Calculated properties

| formula | system | theory | remark | result |
|---|---|---|---|---|
| bare Si(100) p(2×2) surface with tilted dimers | F atom (bonded to C; one of 2 alike) of intact adsorbed CF2, coverage 0.85 per nm² | r2SCAN+rVV10 | - | interatomic distance between bonded F and C atoms 1.36 Å; height along the surface normal, measured from the adsorbate-free slab's topmost heavy atom 1.9 Å |
| (-111)-oriented monoclinic HfO2 after surface hydroxylation (2.3 × 10¹⁴ terminal and 2.3 × 10¹⁴ bridging OH groups/cm²) | F atom (bonded to C, and to Hf of the surface) of intact adsorbed CHF3, coverage 0.76 per nm² | r2SCAN+rVV10 | - | interatomic distance between bonded F and C atoms 1.39 Å; F–Hf(surf) bond length 2.45 Å; height along the surface normal, measured from the adsorbate-free slab's topmost heavy atom 0.6 Å |
| pristine α-Al2O3(0001) | F atom (in C2F3O2; bonded to C; one of 2 alike) of reacted CF3COOH (split into C2F3O2 (on Al) and H (on O)), coverage 0.73 per nm² | r2SCAN+rVV10 | other products may be lower | interatomic distance between bonded F and C atoms 1.31 Å; height along the surface normal, measured from the adsorbate-free slab's topmost heavy atom 2.6 Å |
| clean m-ZrO2(-111) | F atom (in C4F4; bonded to C, and to Zr of the surface) of reacted hexafluorobutadiene (split into C4F4 (on O and Zr) and 2 × F (on Zr)), coverage 0.75 per nm² | r2SCAN+rVV10 | other products may be lower | interatomic distance between bonded F and C atoms 1.48 Å; F–Zr(surf) bond length 2.40 Å; height along the surface normal, measured from the adsorbate-free slab's topmost heavy atom 1.1 Å |
| α-cristobalite SiO2(101) surface with 4.9 single silanol groups per nm² | F atom (in C2F3O2; bonded to C; one of 3 alike) of the adsorbed product of the step OH* + CF3COOH → O2CCF3* + H2O, coverage 0.61 per nm² | r2SCAN+rVV10 | the product may have lower forms | interatomic distance between bonded F and C atoms 1.33 Å; height along the surface normal, measured from the adsorbate-free slab's topmost heavy atom 2.5 Å |